First-principles data

La₃Pt₄As₄ (space group Immm) | DFT-r2SCAN | electrons per atom (filled shells, As 4s) 1.5 | band centre from the Fermi level (filled shells, As 4s) -11.95 eV | electrons per atom (filled shells, As 4p) 3.6 | band centre from the Fermi level (filled shells, As 4p) -4.21 eV
Li₂AgUBr₈ (space group P-1) | r2SCAN+U | electron effective mass 8.70 m_e
SrAg₂PuF₈ (space group Pmmm) | r2SCAN+U | volume 15.5 Å³/atom
Ba₉Mg₄H (space group I4/m) | DFT-r2SCAN | states at the Fermi level per eV per atom of its element (Ba 5d) 0.93 | states at the Fermi level per eV per atom of its element (H 1s) 0.016
CuInHfS3 (space group Cmcm) | DFT-r2SCAN | elastic constant (C44) 9.9 GPa | elastic constant (C55) 35.0 GPa | elastic constant (C66) 17.4 GPa
GaCr₃VTe₈ (space group R3m) | r2SCAN+rVV10 | magnetisation 0.33 T | spin polarisation at Fermi level 75 %
C₁₃H₁₉AlCl₂N₂ (space group C2/c) | r2SCAN+rVV10 shifted to the HSE06 gap | refractive index at long wavelengths 1.64 | electronic permittivity 2.70 | refractive index at 589 nm 1.67 | birefringence at long wavelengths 0.114 | birefringence at 589 nm 0.125 | Abbe number 33
Sr₂(CN₂)BrCl (space group Cm) | DFT-r2SCAN | distance to the next valence band 0.02 eV